DFT results

LaInSb (lanthanum indium antimonide) in P4/nmm, #129, nonmagnetic calculation
functional: r²SCAN+rVV10
atomic volume: 31 Å^3/atom

VNiSb (vanadium nickel antimonide) in F-43m, #216
functional: DFT (r2SCAN)
largest atomic magnetic moment: 1.91 Bohr magnetons
magnetisation μ$_{0M}$: 0.46 T
absolute spin polarisation at the Fermi level: 100 %
energetic preference for ferromagnetism over the lowest-lying alternative ordering: 41 meV per magnetic atom

Cu4O4N in P-1, (01-1) surface
functional: r²SCAN+U+rVV10
E$_{surf}$: 1.1 J/m^2

MoTe$_{15}$O$_{48}$ in R-3, #148, (02-21) surface plane
functional: DFT (r2SCAN)
remark: may be polar
E$_{surf}$: 1.4 J/m^2

Cd$_{2}$I$_{3}$ (cadmium iodide) in P-3m1, #164
functional: DFT (r2SCAN)
high-frequency dielectric constant ε$_{∞}$ (r2SCAN): 4.94

TiSn$_{3}$O$_{5}$ (titanium tin oxide) in Pmc2$_{1}$, #26
functional: DFT (r2SCAN)
magnetic moment: 0.0 μ_B/atom

LiCu$_{6}$O$_{8}$ (lithium copper oxide) in P-1, #2
functional: DFT (r2SCAN)
remark: the magnetic order is undecided
largest atomic magnetic moment: 0.45 Bohr magnetons
magnetisation μ$_{0M}$: 0.07 T
absolute spin polarisation at the Fermi level: 57 %
energetic preference for ferromagnetism over the lowest-lying alternative ordering: -13 meV per magnetic atom

ScP$_{5}$O$_{14}$ in Pnma, #62, (001) surface plane, on: cation
functional: DFT (r2SCAN)
H$_{2}$O adsorption energy at a metal or metalloid cation site: -1.27 eV
NH$_{3}$ adsorption energy at a metal or metalloid cation site: -1.57 eV
relative energy of adsorption ΔE$_{ad}$(H$_{2}$O) − ΔE$_{ad}$(NH$_{3}$) at a surface metal or metalloid ion: 0.30 eV